| Crystal | Symmetry | System | Functional | Remark | Result |
|---|---|---|---|---|---|
| Ta<sub>4</sub>N<sub>5</sub> | I4/m | point defect K<sub>i</sub> | optB86b-vdW on r2SCAN geometries | not checked against measurements | dissolution energy of K, referenced to bulk K 3.82 eV |
| WSi<sub>2</sub> | I4/mmm | point defect Fe<sub>W</sub> | optB86b-vdW on r2SCAN geometries | not checked against measurements; may not be converged with the cell's size | solution energy of Fe relative to bulk Fe and bulk W 0.96 eV |
| VN | P-6m2 | point defect Zn<sub>V</sub> | PBEsol on r2SCAN geometries | not checked against measurements; a structure wasn't relaxed in its final electronic state | solution energy of Zn relative to bulk Zn and bulk V 4.86 eV |
| one excess Be atom in hydrogenated a-SiN at 20 at.% H | - | charge state q = +2, electron chemical potential at midgap, average over the cells' most stable sites | HSE06 on r2SCAN geometries | not checked against measurements; the glass is a bond-switching model | dissolution energy with respect to a free Be atom -3.31 eV |
| interstitial W in a-C:H (36 at.% H) | - | charge state 0, averaged over the lowest-energy site in each cell | PBEsol on r2SCAN geometries | not checked against measurements; the glass is a bond-switching model; the glass settled further in some cells; an electronic state is unsure | E<sub>sol</sub> (ref. bulk W) 2.89 eV; dissolution energy with respect to a free W atom -6.25 eV |
| RuTi | Pm-3m | interstitial F, most stable site, F next to 2 Ru and 4 Ti, F taken from F2 gas | RPBE on rescaled r2SCAN geometries | not checked against measurements | solution energy without ZPE correction 1.15 eV; energy of solution corrected for zero-point vibrations using r2SCAN frequencies 1.18 eV |
| NbN | P-6m2 | point defect Sn<sub>N</sub>, rich limits from the elemental reference phases or the onset of spontaneous vacancy formation, neglecting secondary compound phases | optB86b-vdW on r2SCAN geometries | not checked against measurements | defect formation energy of dissolved Sn, Nb-rich chemical potentials, bulk Sn reference 8.45 eV; defect formation energy of dissolved Sn, N-rich chemical potentials, bulk Sn reference 11.12 eV |
| Ru2Al3 | I4/mmm | Au on Al's site, the lowest of the inequivalent sites, rich limits set by the pure elements or spontaneous vacancies, ignoring other compounds | DFT-r2SCAN | not checked against measurements | defect formation energy of dissolved Au, Ru-rich chemical potentials, bulk Au reference 1.09 eV; defect formation energy of dissolved Au, Al-rich chemical potentials, bulk Au reference 2.37 eV |
| ZrC | Fm-3m | F bound to the C vacancy, F coordination: 6 Zr, incl. E<sub>f</sub>(V_C) vs. elemental C, F source: F<sub>2</sub> gas | RPBE on rescaled r2SCAN geometries | not checked against measurements | solution energy without ZPE correction -3.31 eV; energy of solution corrected for zero-point vibrations using r2SCAN frequencies -3.29 eV |
| Mo<sub>2</sub>C | Pbcn | Cl bound to the C vacancy, Cl coordination: 6 Mo, incl. E<sub>f</sub>(V_C) vs. elemental C, Cl source: Cl<sub>2</sub> gas | DFT-r2SCAN | not checked against measurements | solution energy without ZPE correction 4.43 eV; zero-point-corrected energy of solution ΔE<sub>sol</sub> 4.48 eV |
| Y<sub>2</sub>O<sub>3</sub> in the amorphous state | - | one H2 molecule, most stable site in a single supercell, center 2.28 Å from the nearest unperturbed host atom, shortest guest–host distance d(H–O) = 2.05 Å | PBE0-D3(BJ) on r2SCAN+rVV10 geometries | not checked against measurements; a learned potential made the glass; for the intact gas, which may also react with the glass | gas insertion energy E<sub>ins</sub> (w.r.t. the free gas, negative for binding) -0.02 eV |
| an extra Ir atom in hydrogenated amorphous silicon carbonitride (SiCN:H) with 21% H | - | charge +1, Fermi level at mid-gap, mean over cells' lowest sites | r2SCAN+rVV10 on r2SCAN geometries | not checked against measurements; the glass is a bond-switching model; the guest binds to a flaw of the glass in some cells | E<sub>sol</sub> (ref. bulk Ir) -0.06 eV; dissolution energy with respect to a free Ir atom -7.63 eV |
| Ti<sub>2</sub>AlN | P6<sub>3</sub>/mmc | point defect Sn<sub>Ti</sub> | DFT-r2SCAN | not checked against measurements | solution energy of Sn relative to bulk Sn and bulk Ti 3.99 eV |
| NiSi | Pnma | point defect Os<sub>Si</sub>, rich limits from the elemental reference phases or the onset of spontaneous vacancy formation, neglecting secondary compound phases | DFT-r2SCAN | not checked against measurements | defect formation energy of dissolved Os, Ni-rich chemical potentials, bulk Os reference 2.20 eV; defect formation energy of dissolved Os, Si-rich chemical potentials, bulk Os reference 3.15 eV |
| HfC | Fm-3m | point defect Cd<sub>Hf</sub>, rich limits from the elemental reference phases or the onset of spontaneous vacancy formation, neglecting secondary compound phases | PBEsol on r2SCAN geometries | not checked against measurements | defect formation energy of dissolved Cd, Hf-rich chemical potentials, bulk Cd reference 6.51 eV; defect formation energy of dissolved Cd, C-rich chemical potentials, bulk Cd reference 5.30 eV |
| excess Co atom in non-crystalline SnO<sub>2</sub> | - | charge state q = +2, electron chemical potential at midgap, average over the cells' most stable sites | DFT-r2SCAN | not checked against measurements; a learned potential made the glass | E<sub>sol</sub> (ref. bulk Co) -2.84 eV; dissolution energy with respect to a free Co atom -7.46 eV |